Formula, System, Functional, Remark, Al 2p3/2 core-level shift with respect to the substrate line [eV]
clean AlN(101̄0) slab, "surface Al atom (bonded to 3 N, and to C of the adsorbate; 0.1 Å above the adsorbate-free surface's top heavy atom) beside intact adsorbed AlEt3, adsorbed at an areal density of 1.08/nm²", PBEsol ΔSCF on r2SCAN+rVV10 geometries, "its lab check passed, but had no case like this; partly dissociated, with a bond stretched by over 18%; at best metastable, as a reacted form is lower", 0.54
clean α-Al₂O₃(0001) slab, "surface Al atom (bonded to 3 O, and to I of the adsorbate; 0.4 Å above the adsorbate-free surface's top heavy atom; one of 3 alike) beside intact adsorbed TiI4, adsorbed at an areal density of 0.73/nm²", PBEsol ΔSCF on r2SCAN+rVV10 geometries, "its lab check passed, but had no case like this; partly dissociated, with a bond stretched by over 18%; at best metastable, as a reacted form is lower", 0.12